* AlN, Co on the Al site (Co_Al), charge +1, spin 5/2, about C3v symmetry, nucleus: Al with 4 N at 1.88 to 1.92 Å, 3.1 Å from the atom with the most spin, mean of 3 alike: DD-PBE0 on HSE06 geometries (remark: the isotropic part lacks core polarization) isotropic component of the aluminum-27 hyperfine interaction -0.39 MHz, b(²⁷Al) = (A∥ − A_iso)/2 0.86 MHz
* θ-Al2O3 in No. 12, Hf–Mg defect pair (Hf_Al–Mg_Al), charge -1, spin 1/2, on the Al site with 6 O at a mean 1.93 Å and the Al site with 6 O at a mean 1.93 Å, about C1 symmetry, nucleus: Al with 4 O at 1.75 to 1.79 Å, 3.0 Å from the atom with the most spin: r²SCAN on HSE06 geometries (remark: the isotropic part lacks core polarization) isotropic component of the aluminum-27 hyperfine interaction 20.0 MHz, b(²⁷Al) = (A∥ − A_iso)/2 6.14 MHz